Simulation summary

boron antimonide [P4_2/mnm] was studied in B3PW91, where its calculated band gap Eg equals 1.6 eV.
hexagonal rubidium hexafluoromanganate(IV) (spins ferromagnetic) was studied in WC, where its calculated band gap Eg equals 2.6 eV.
Within HSE06 hybrid DFT, PdAgCuS4 [Imma] (at 3 GPa) is found to have a calculated band gap Eg of 0.0 eV.
Within HSE06 hybrid DFT, BaPd2Sb2 [I4/mmm] is found to have a calculated band gap Eg of 0.0 eV.
Within HSE06 hybrid DFT, PdFe5Pt2 [Imm2] is found to have a calculated band gap Eg of 0.0 eV.
InLi2Y2 [P4/mbm] was studied in HSE06 hybrid DFT, where its calculated band gap Eg equals 0.0 eV.
Within HSE06 hybrid DFT, Bi2NaLiSe4 [P2/m] is found to have a calculated band gap Eg of 1.7 eV.
Within vdW-DF-C09, Mg4LaAl3 [P4/mmm] is found to have a calculated band gap Eg of 0.0 eV.
Mn2BeMgTe4 [Cm] (+4.5% uniaxial strain along [010], other dimensions held) was studied in HSE06 hybrid DFT, where its calculated band gap Eg equals 2.7 eV.
Within TASK, MgZn3Se2Te2 [Pmm2] is found to have a calculated band gap Eg of 2.7 eV.
Within SG4, Sb3Se3O [P6_3/m] is found to have a calculated band gap Eg of 0.0 eV.
Within GGA-PBEsol, LuLi2NaP2 [P-3m1] is found to have a calculated band gap Eg of 0.4 eV.
WHfO5 [Cm] was studied in HSEsol, where its calculated band gap Eg equals 2.1 eV.
Ni7LuCa2P3 [I-4m2] (on the lattice of Ca2LuPt7P3) was studied in BLYP, where its calculated band gap Eg equals 0.0 eV.
Within HSE06 hybrid DFT, ZnTi2O [Cmcm] is found to have a calculated band gap Eg of 0.0 eV.
Mg2Pu [Fd-3m] was studied in PBEsol+SOC, where its calculated band gap Eg equals 0.0 eV.